We ran MACE-MPA-0 (machine-learned potential) on rhombohedral CdZnSi2O6 in R3 and found that its elastic constant C44 is 26.68 GPa, its Poisson's ratio (Hill average) is 0.278, its longitudinal speed of sound in a polycrystal is 5.904 km/s, its transverse speed of sound in a polycrystal is 3.275 km/s and its elastic Debye temperature is 492.6 K.